Simulation summary

According to r2SCAN, MgHfAu4 in C2/m (remark: metallic, and in good metals electrons carry most of the heat) has a bulk modulus divided by modulus of rigidity of 2.86, a longitudinal speed of sound of 3.59 km s⁻¹, a transverse speed of sound of 1.75 km s⁻¹, an average sound speed v_avg of 1.97 km s⁻¹, a Debye temperature of 224 K and a glass limit of κ_lat of 0.58 W/(m K).

At the r2SCAN level, Sr2MnGe2OS6 in P-421m shows a bulk modulus divided by modulus of rigidity of 2.26, a longitudinal speed of sound of 4.62 km s⁻¹, a transverse speed of sound of 2.44 km s⁻¹, an average sound speed v_avg of 2.73 km s⁻¹, a Debye temperature of 283 K and a glass limit of κ_lat of 0.64 W/(m K).

At the r2SCAN level, Mg17In12 in #217 (remark: metallic, and in good metals electrons carry most of the heat) shows a bulk modulus divided by modulus of rigidity of 4.29, a longitudinal speed of sound of 3.66 km s⁻¹, a transverse speed of sound of 1.54 km s⁻¹, an average sound speed v_avg of 1.74 km s⁻¹, a Debye temperature of 182 K and a glass limit of κ_lat of 0.46 W/(m K).

According to r2SCAN, Sc2PtAg in #225 (remark: metallic, and in good metals electrons carry most of the heat) has a bulk modulus divided by modulus of rigidity of 3.07, a longitudinal speed of sound of 4.44 km s⁻¹, a transverse speed of sound of 2.12 km s⁻¹, an average sound speed v_avg of 2.38 km s⁻¹, a Debye temperature of 267 K and a glass limit of κ_lat of 0.69 W/(m K).

At the r2SCAN level, NiPtIn4 in P4/mmm (remark: metallic, and in good metals electrons carry most of the heat) shows a bulk modulus divided by modulus of rigidity of 2.74, a longitudinal speed of sound of 3.94 km s⁻¹, a transverse speed of sound of 1.95 km s⁻¹, an average sound speed v_avg of 2.19 km s⁻¹, a Debye temperature of 237 K and a glass limit of κ_lat of 0.58 W/(m K).

According to r2SCAN, Co5Sn7 in #107 (remark: metallic, and in good metals electrons carry most of the heat) has a bulk modulus divided by modulus of rigidity of 1.50, a longitudinal speed of sound of 4.59 km s⁻¹, a transverse speed of sound of 2.73 km s⁻¹, an average sound speed v_avg of 3.02 km s⁻¹, a Debye temperature of 345 K and a glass limit of κ_lat of 0.82 W/(m K).

At the r2SCAN level, Zn4P6N12Se in #217 shows a bulk modulus divided by modulus of rigidity of 1.93, a longitudinal speed of sound of 8.22 km s⁻¹, a transverse speed of sound of 4.55 km s⁻¹, an average sound speed v_avg of 5.07 km s⁻¹, a Debye temperature of 658 K and a glass limit of κ_lat of 1.8 W/(m K).

At the r2SCAN level, LaRuSiN in #129 (remark: metallic, and in good metals electrons carry most of the heat) shows a bulk modulus divided by modulus of rigidity of 2.36, a longitudinal speed of sound of 5.94 km s⁻¹, a transverse speed of sound of 3.09 km s⁻¹, an average sound speed v_avg of 3.46 km s⁻¹, a Debye temperature of 404 K and a glass limit of κ_lat of 1.0 W/(m K).

At the r2SCAN+U level, CoMnO4 in #15 shows a bulk modulus divided by modulus of rigidity of 1.57, a longitudinal speed of sound of 6.70 km s⁻¹, a transverse speed of sound of 3.93 km s⁻¹, an average sound speed v_avg of 4.36 km s⁻¹, a Debye temperature of 592 K and a glass limit of κ_lat of 1.7 W/(m K).

At the r2SCAN level, Sc4SnN3 in #194 (remark: metallic, and in good metals electrons carry most of the heat) shows a bulk modulus divided by modulus of rigidity of 1.37, a longitudinal speed of sound of 7.69 km s⁻¹, a transverse speed of sound of 4.68 km s⁻¹, an average sound speed v_avg of 5.17 km s⁻¹, a Debye temperature of 637 K and a glass limit of κ_lat of 1.6 W/(m K).

According to r2SCAN+rVV10, KLiCeS3 in #11 has a bulk modulus divided by modulus of rigidity of 1.69, a longitudinal speed of sound of 4.18 km s⁻¹, a transverse speed of sound of 2.40 km s⁻¹, an average sound speed v_avg of 2.67 km s⁻¹, a Debye temperature of 270 K and a glass limit of κ_lat of 0.58 W/(m K).

At the r2SCAN level, Ta3Mo2Fe in #123 (remark: metallic, and in good metals electrons carry most of the heat) shows a bulk modulus divided by modulus of rigidity of 2.73, a longitudinal speed of sound of 4.94 km s⁻¹, a transverse speed of sound of 2.45 km s⁻¹, an average sound speed v_avg of 2.75 km s⁻¹, a Debye temperature of 326 K and a glass limit of κ_lat of 0.86 W/(m K).

At the r2SCAN level, BaAl2Si2 in #62 (remark: metallic, and in good metals electrons carry most of the heat) shows a bulk modulus divided by modulus of rigidity of 1.52, a longitudinal speed of sound of 5.77 km s⁻¹, a transverse speed of sound of 3.42 km s⁻¹, an average sound speed v_avg of 3.78 km s⁻¹, a Debye temperature of 394 K and a glass limit of κ_lat of 0.86 W/(m K).

According to r2SCAN+rVV10, InGeAsS in P3m1 has a bulk modulus divided by modulus of rigidity of 1.58, a longitudinal speed of sound of 3.51 km s⁻¹, a transverse speed of sound of 2.06 km s⁻¹, an average sound speed v_avg of 2.28 km s⁻¹, a Debye temperature of 232 K and a glass limit of κ_lat of 0.49 W/(m K).

At the r2SCAN level, VWB2 in #38 (remark: metallic, and in good metals electrons carry most of the heat) shows a bulk modulus divided by modulus of rigidity of 1.40, a longitudinal speed of sound of 7.61 km s⁻¹, a transverse speed of sound of 4.60 km s⁻¹, an average sound speed v_avg of 5.09 km s⁻¹, a Debye temperature of 711 K and a glass limit of κ_lat of 2.1 W/(m K).

At the r2SCAN level, Ca2Ir2B in #71 (remark: metallic, and in good metals electrons carry most of the heat) shows a bulk modulus divided by modulus of rigidity of 3.09, a longitudinal speed of sound of 3.74 km s⁻¹, a transverse speed of sound of 1.78 km s⁻¹, an average sound speed v_avg of 2.00 km s⁻¹, a Debye temperature of 228 K and a glass limit of κ_lat of 0.59 W/(m K).